formula	space group	system	functional	remark	result
tetragonal AuCl	I41/amd, no. 141	-	r2SCAN+rVV10 and r2SCAN	-	mean longitudinal polar phonon 21 meV
monoclinic SnIrSe	P21/c, no. 14	T = 300 K	r²SCAN	-	lattice thermal conductivity (a) 14 W/(m K); lattice thermal conductivity (b) 14 W/(m K); lattice thermal conductivity (c) 14 W/(m K)
trigonal K2ReF6	P-3m1, no. 164	-	r2SCAN and HSE06	-	static dielectric constant 6.5
CrB-type CaSi	-	-	r²SCAN	-	thermal expansion at 300 K (a) 14.0 ppm/K; thermal expansion at 300 K (b) 15.4 ppm/K; thermal expansion at 300 K (c) 9.3 ppm/K
trigonal HfP2O6F2	P-3m1, no. 164	-	r2SCAN and r2SCAN+rVV10	-	highest polar longitudinal frequency 1298 cm-1
trigonal Hf2Se3S	P-3m1, no. 164	holes	HSE06 with spin–orbit coupling	-	Seebeck coefficient at 900 K (doping 1e+18 per cm³) 601 μV/K; Seebeck coefficient at 900 K (doping 1e+19 per cm³) 440 μV/K; Seebeck coefficient at 900 K (doping 1e+20 per cm³) 250 μV/K; Seebeck coefficient at 900 K (doping 1e+21 per cm³) 93 μV/K
trigonal BaSr2Sb2	P-3m1, no. 164	-	HSE06 with spin–orbit coupling	-	undoped Seebeck coefficient (a, 900 K) -488 μV/K; undoped Seebeck coefficient (c, 900 K) -159 μV/K
triclinic C20H26O16Zn2	P-1, no. 2	holes	r2SCAN with spin–orbit coupling	The holes are so heavy that they may hop rather than move in bands, which the calculation assumes	Seebeck coefficient at 900 K (doping 1e+18 per cm³) 729 μV/K; Seebeck coefficient at 900 K (doping 1e+19 per cm³) 531 μV/K; Seebeck coefficient at 900 K (doping 1e+20 per cm³) 331 μV/K; Seebeck coefficient at 900 K (doping 1e+21 per cm³) 115 μV/K
orthorhombic SrAl2SiO3N2	P212121, no. 19	T = 300 K	r²SCAN	-	cubic forces at classical thermal displacements percent of harmonic 13; four phonon percent of heat carrying phonons scattering 12; tunnelling percent of conductivity 24
CrSnO4	C2/m	-	r2SCAN+U	-	volume 10.8 Å³/atom
MnGa2Se4	I-4	-	r2SCAN and PBEsol+U	-	elastic constant (C11) 55.6 GPa; elastic constant (C12) 25.5 GPa; elastic constant (C13) 32.7 GPa; elastic constant (C33) 59.2 GPa; elastic constant (C44) 31.6 GPa; elastic constant (C66) 26.4 GPa
orthorhombic KCuThS3	Cmcm, no. 63	free carriers (electrons)	HSE06 with spin–orbit coupling	-	highest power factor over relaxation time (300 K) 4.5 ×10¹⁰ W/(m K² s); highest power factor over relaxation time (600 K) 11 ×10¹⁰ W/(m K² s); highest power factor over relaxation time (900 K) 18 ×10¹⁰ W/(m K² s)
Cu2InGaTe4	I-42m	at 600 K	r2SCAN+rVV10	-	frequency below which heat is carried in 100 nm grains (50%) 42 cm-1; frequency below which heat is carried in 100 nm grains (90%) 90 cm-1
C-type Lu2O3	-	free carriers (electrons)	HSE06 with spin–orbit coupling	-	highest power factor over relaxation time (300 K) 2.7 ×10¹⁰ W/(m K² s); highest power factor over relaxation time (600 K) 7.4 ×10¹⁰ W/(m K² s); highest power factor over relaxation time (900 K) 13 ×10¹⁰ W/(m K² s)
orthorhombic LiSrSb	Pnma, no. 62	holes	HSE06 with spin–orbit coupling	-	highest power factor over relaxation time (with a coefficient of at least 100 microvolt per K, 300 K) 2.7 ×10¹⁰ W/(m K² s)
Ag3NbTe2Se2	Cmm2	at 600 K	r2SCAN+rVV10	-	frequency below which heat is carried in 100 nm grains (50%) 22 cm-1; frequency below which heat is carried in 100 nm grains (90%) 50 cm-1
rhombohedral Cs3(B12H12)Br	R-3m, no. 166	-	r²SCAN	-	strongest infrared line 2539 cm-1; strongest infrared line's intensity 2079 km/mol; total infrared intensity 5163 km/mol; highest polar longitudinal frequency 2588 cm-1
Cs2CuCl4	Pnma	-	r2SCAN+rVV10	without LO-TO splitting	highest zone-center phonon 302 cm-1
BaLaCuTe3	Pnma	-	r2SCAN+rVV10	-	mean phonon frequency (Ba) 78 cm-1; mean phonon frequency (La) 105 cm-1; mean phonon frequency (Cu) 96 cm-1; mean phonon frequency (Te) 99 cm-1
cubic BaZn	Pm-3m, no. 221	-	r²SCAN	-	rms displacement along one axis at 0 K (Ba) 0.046 Å; rms displacement along one axis at 0 K (Zn) 0.062 Å
monoclinic MgAl2TeO6	C2/c, no. 15	-	r²SCAN	-	rms displacement along one axis at 0 K (Mg) 0.052 Å; rms displacement along one axis at 0 K (Al) 0.043 Å; rms displacement along one axis at 0 K (Te) 0.031 Å; rms displacement along one axis at 0 K (O) 0.055 Å
tetragonal NbSiAs	P4/nmm, no. 129	-	r²SCAN	-	highest phonon energy 57 meV
trigonal TiBr2	P-3m1, no. 164	T = 300 K	r2SCAN+U+rVV10	-	median free path (heat carriers) 26 nm; median speed (heat carriers) 1.8 km/s; median lifetime (heat carriers) 12 ps
K2ZrO3	Pnma	-	r²SCAN	-	highest phonon frequency 759 cm-1; highest longitudinal phonon frequency at gamma 759 cm-1; mean phonon frequency 271 cm-1; Debye temperature of the mean phonon frequency 519 K; widest phonon gap 49 cm-1; zero point energy 50.3 meV/atom